Simulation summary

1. Ca3SnH2 (space group #63), neutral missing tin atom (V_Sn), 24-atom cell: r2SCAN (remark: doubtful: the moment doesn't fit the electron count, so bands are partly filled on this k-mesh) net spin magnetic moment per cell 1.594 μB, highest spin magnetic moment among all atomic sites 0.101 μB
2. TiSn3S8 (space group #166), bismuth substituting for tin (Bi_Sn), 1 in 6: r2SCAN (remark: doubtful) net spin magnetic moment per cell 0.421 μB, highest spin magnetic moment among all atomic sites 0.049 μB
3. ordered Hf0.75Zr0.25S1.75Se0.25 (space group #1), niobium substituting for hafnium (Nb_Hf) (site 2 of 3), 1 in 6: HSE06 (remark: doubtful) net spin magnetic moment per cell 1 μB, highest spin magnetic moment among all atomic sites 0.664 μB
4. ordered BeSe0.75S0.25 (space group #215), neutral missing beryllium atom (V_Be), 64-atom cell: mBJ net spin magnetic moment per cell 2 μB, highest spin magnetic moment among all atomic sites 0.360 μB
5. marcasite FeS2 (space group #58), neutral missing iron atom (V_Fe), 48-atom cell: PBEsol net spin magnetic moment per cell 1.994 μB, highest spin magnetic moment among all atomic sites 0.362 μB
6. CaHfO2F2 (space group R3m), neutral Hf vacancy, 24-atom cell: LDA (remark: doubtful: the moment doesn't fit the electron count, so bands are partly filled on this k-mesh) net spin magnetic moment per cell 1.303 μB, highest spin magnetic moment among all atomic sites 0.901 μB
7. AlBN2 (space group #115), neutral missing aluminum atom (V_Al), 64-atom cell: WC net spin magnetic moment per cell 1 μB, highest spin magnetic moment among all atomic sites 0.220 μB
8. AlN, neutral missing aluminum atom (V_Al) in a sheet, 32-atom cell: PBE net spin magnetic moment per cell 3 μB, highest spin magnetic moment among all atomic sites 0.575 μB